| crystal | case | theory | remark | result |
|---|---|---|---|---|
| Si(100)-(2×1) with 0.5 ML OH and 0.5 ML H, one of each per dimer, every OH on the same side of the dimer row | reaction O-H* + SiH2(NEt2)2 → O-SiH2(NEt2)* + HNEt2 (first ligand exchange), 1.18 nm² cell | rev-vdW-DF2//r2SCAN+rVV10 | r2SCAN+rVV10 missed its lab check on barriers; crowded by its periodic images | activation energy from the adsorbed state 0.26 eV; ΔE_TS with reactants at infinite separation as reference -0.55 eV; backward barrier from the adsorbed products 0.73 eV |
| NH₂/NH-terminated β-Si₃N₄(0001) (6.0 NH₂/nm², 6.0 NH/nm²) | etch step (*N)2(*NH)SiCl + HF(g) → (*N)2(*NH)SiF + HCl(g) (HF replacing Cl), 1.50 nm² cell | r2SCAN+rVV10 | this method missed its lab check on barriers | activation energy from the adsorbed state 1.45 eV; saddle-point energy relative to the separated-reactant asymptote 0.92 eV; backward barrier from the surface-bound products 1.89 eV |